RPBE predicts that nitrogen at the Σ11 (113)[1-10] symmetric tilt boundary of body-centered cubic Mo (one solute atom per 0.99 nm²) (remark: the same calculation in r2SCAN missed its lab check) has a minimum segregation energy over all sites, relative to an interstitial site in bulk Mo (negative if bound) of -2.27 eV.